Calculations on CaCl₂(010) (Pnnm)/Si(100) (Fd3̄m), fit 4 with r2SCAN+rVV10 with HSE06 band edges yield a VBM of CaCl₂ relative to Si of -3.77 eV and a CBM of CaCl₂ relative to Si of 2.16 eV.
With r2SCAN with hybrid band edges, we obtain for a-Nd₀.₈Sc₀.₂O₁.₀₉N₀.₂₇/GaN (remark: a learned potential made the glass; this method failed a lab check: barrier for electrons; 4f levels left out) an electron injection barrier of 0.725 eV.